According to HISS, interstitial H near the interface of SiO2 on relaxed Si0.25Ge0.75(001) (8.7 Å into the Si0.25Ge0.75 from interface 1, bonded to 1 Ge + 1 Si at charge +1, bonded to 1 Si at charge -1) (remark: one site in one model; its depth differs with its charge; the same calculation in HSE06 missed its lab check) has a Fermi level position above the Si<sub>0.25</sub>Ge<sub>0.75</sub> VBM where the stable charge state changes between +1 and -1 of 0.64 eV.